Simulation summary

[DFT-PBE] Zr2V3N5 in R-3m: a-axis lattice constant = 3.073 Å, cell length c = 37.01 Å, theoretical density = 6.670 g/cc, average nearest-neighbor distance ⟨dNN⟩ = 2.143 Å, d_min(V–first shell) = 2.096 Å, first-shell V bond distance (max.) = 2.118 Å
[hybrid DFT (HSE06)] Nb₃VO₈ in Cmmm (remark: not the ground state): magnetic moment = 0.33 μ_B/atom